First-principles data

WC predicts that the NbTa$_2$(10$\bar{1}$0) surface (space group P$\bar{3}$m1) (12.0 Å film) (remark: doubtful: it includes the strain energy of another functional's geometry) has a surface energy σ of 2.91 J m-2.

r²SCAN predicts that the Al$_2$GaPAs$_2$(001) surface (space group Immm) (22.7 Å film) has an average distance from each atom to its closest neighbor of 2.528 Å, a slab thickness between the outermost nuclei of 20.89 Å and a min. internuclear distance of 2.364 Å.

PBEsol gives Nb$_2$Mg$_2$O$_7$ (space group C2/m) (remark: without LO-TO splitting) a highest optical phonon frequency at Γ of 909 cm⁻¹.

AM05 predicts that the point defect Zn$_{\mathrm{Al}}$ in AlCr$_3$Hf$_2$ (space group R$\bar{3}$m) (1 in 4) has a DOS near E$_F$ (about ±0.4 eV) of 1.123 states/eV per atom.

PBEsol+DMFT gives a (0001) film of Cu$_3$Pd$_3$Cr (about 11 Å thick (on the ordered crystal's own axes)) (remark: not the ground state) a calculated energy band gap of 0.00 eV.

mBEEF predicts that the neutral point defect V$_{\mathrm{Ta}}$ (site 4 of 4) in WTa$_4$Te$_{10}$ (space group Cm) (45-atom cell, from the pure elements) (remark: doubtful: it includes the strain energy of another functional's geometry) has a formation energy E$_f$ of 2.78 eV.

r2SCAN+rVV10 gives the (11-20) surface of TlCdSbBr6 (space group P312) (10.7 Å film) an ionization energy of 6.78 eV.

PBEsol gives Mg$_3$Hg$_2$STe$_3$Se (space group Pm) a formation energy per atom of -0.63 eV/atom.

SG4 gives the neutral point defect V$_{\mathrm{Rh}}$ (4-fold site) in Rh$_2$CaGe$_2$ (space group P4/nmm) (30-atom cell) a DOS near E$_F$ (about ±0.4 eV) of 0.483 states/eV per atom.

r²SCAN gives the (11-20) surface of Ag3Cu4 (space group R-3m) (5.5 Å film) (remark: doubtful: the k-mesh, or the interpolation on it, may be too coarse) a DOS near E$_F$ (about ±0.2 eV) of 0.320 states/eV per atom.

PBEsol gives AlGa$_2$NiRu$_2$TiHf$_2$ (space group Pm) a DOS near E$_F$ (about ±0.4 eV) of 0.576 states/eV per atom and an energy relative to the composition-weighted average of Ti$_3$Ru$_2$NiGa$_2$Al and Hf$_3$Ru$_2$NiGa$_2$Al in their Amm2 forms of 11.09 meV per atom.

PBEsol gives the GaAgSc$_2$(110) surface (space group P4/mmm) (9.3 Å film) an electron work function of 3.80 eV.

HSE06 predicts that a (100) film of CaAuGa (about 8 Å thick (on the ordered crystal's own axes), with Y for the outermost Ca) has a calculated energy band gap of 0.00 eV.

rev-vdW-DF2 predicts that the neutral point defect H$_{\mathrm{i}}$ in Mo$_{14}$WNb (space group P4/mmm) (32-atom cell, from the pure elements) (remark: doubtful: it includes the strain energy of another functional's geometry) has a formation energy E$_f$ of 0.58 eV.

PBEsol gives the FeMn$_5$(100) surface (space group Cmmm) (10.5 Å film) (remark: doubtful) an electron work function of 4.62 eV.

BLYP predicts that Ir substituting for W (8-fold site) in W2As3 (space group C2/m) (1 in 12) has a DOS near E$_F$ (about ±0.4 eV) of 0.392 states/eV per atom.

r²SCAN gives scandium(III) sulfide (space group R$\bar{3}$c) a calculated widest band gap in the vicinity of the Fermi level of 1.899 eV and a calculated HOMO-LUMO energy gap ΔE$_{HL}$ of 1.899 eV. Experimentally, Sc2S3 (Fddd) has a band gap of 2.8 eV.

r2SCANh predicts that the neutral point defect V$_{\mathrm{O}}$ in IrRb$_4$O$_4$ (space group C2/m) (36-atom cell) (remark: doubtful) has a calculated widest band gap in the vicinity of the Fermi level of 0.569 eV.

HSE06+D3 gives a sheet of PtHf$_3$Se$_8$ (space group C2/m) (2 layers) a cleavage energy of 0.25 J m-2.

PBEsol gives the aluminum niobate(010) surface (space group P2$_1$2$_1$2) (4.9 Å film) an ionization energy of 6.58 eV.

HSE06 gives PbGeGa$_2$F$_{10}$ (space group C2) an electron band mass of 0.60 m₀.

HSE06 predicts that the MgBaGe(110) surface (space group P2$_1$3) (15.3 Å film) has an ionization energy of 2.62 eV.

SOGGA gives the neutral point defect V$_{\mathrm{Ni}}$ (12-fold site) in Cu$_2$Ni$_7$ (space group P$\bar{6}$2m) (27-atom cell) a DOS near E$_F$ (about ±0.4 eV) of 1.529 states/eV per atom, a spin polarization ratio near the Fermi energy of -57.16 %, a total magnetic moment per cell of 10.87 μ_B and a largest local magnetic moment (spin contribution) of 0.683 μ_B.

HSE06 predicts that the point defect Hf$_{\mathrm{Y}}$ in RhYMg (space group P31m) (1 in 9) (remark: doubtful: it includes the strain energy of another functional's geometry) has a substitution energy of 0.63 eV.